Simulation summary

When Cl diffusion along the coincidence interface of Rh(111) with two sheets of graphene (near-coincidence match of 13:16 surface cells, in-plane rotation 13.9°, misfit accommodated by straining graphene -1.6% and -1.6%) is calculated with rev-vdW-DF2 (remark: the same calculation in r2SCAN missed its lab check; an idealized interface), the migration barrier of the Cl_Rh–V_Rh complex in the [-101] direction is 1.33 eV, the migration barrier of the Cl_Rh–V_Rh complex in the [1-21] direction is 1.33 eV, the E$_m$ of the Cl interstitial/interstitialcy along [-101] is 0.64 eV and the E$_m$ of the Cl interstitial/interstitialcy along [1-21] is 0.64 eV.